monoclinic Mn4YCa3O12 (Pm) by r²SCAN+U -> DOS(EF) 0.11 per eV per atom
Ba3Mg2Ag2Au4 (P-3m1) by r²SCAN -> DOS(EF) 0.32 per eV per atom
Ag2MnSbSe4 (Pmn21) by r²SCAN+rVV10 -> DOS(EF) 0.16 per eV per atom
monoclinic Ga2Au3Pd2 (C2/m) by r²SCAN -> DOS(EF) 0.29 per eV per atom
tetragonal AuCu3Sr2Sb4 (P-4m2) by r²SCAN -> DOS(EF) 0.32 per eV per atom
rhombohedral TaHf3Sc3N8 (R-3m) by r²SCAN -> DOS(EF) 0.14 per eV per atom
tetragonal AuCrTi2 (P4/mmm) by r²SCAN -> DOS(EF) 0.81 per eV per atom
orthorhombic Au2AgMg8 (Immm) by r²SCAN -> DOS(EF) 0.32 per eV per atom
orthorhombic TiNpLiS4 (Imma) by r²SCAN -> DOS(EF) 0.26 per eV per atom
orthorhombic BiSc6P4 (Cmcm) by r²SCAN -> DOS(EF) 0.35 per eV per atom
paolovite (SnPd2) by r²SCAN -> DOS(EF) 0.36 per eV per atom
orthorhombic Al3Ni5 (Pbam) by r²SCAN -> DOS(EF) 0.51 per eV per atom
orthorhombic Pt5Rh6Co (Immm) by r²SCAN -> DOS(EF) 1.19 per eV per atom
monoclinic AuCuPd3 (C2/c) by r²SCAN -> DOS(EF) 0.74 per eV per atom
orthorhombic Ir2Y3Si3 (Cmcm) by r²SCAN -> DOS(EF) 0.46 per eV per atom
tetragonal Al4Co5W (P4/mmm) by r²SCAN -> DOS(EF) 0.24 per eV per atom
MnRu6Si5 (Cmmm) by r²SCAN -> DOS(EF) 0.24 per eV per atom
tetragonal Au3MgCa2Ge4 (P-4m2) by r²SCAN -> DOS(EF) 0.31 per eV per atom
tetragonal Ir9CoTi2 (P4/mmm) by r²SCAN -> DOS(EF) 0.66 per eV per atom
cubic Pt12MgB4 (Im-3) by r²SCAN -> DOS(EF) 0.42 per eV per atom
trigonal Cd2AgK3F9 (P-3m1) by r²SCAN -> DOS(EF) 0.18 per eV per atom
monoclinic AgCaAs (P2_1/m) by r²SCAN -> DOS(EF) 0.001 per eV per atom
tetragonal HfGeSe (P4/nmm) by r²SCAN -> DOS(EF) 0.11 per eV per atom
monoclinic ZnY4PSe2 (P2/m) by r²SCAN -> DOS(EF) 0.57 per eV per atom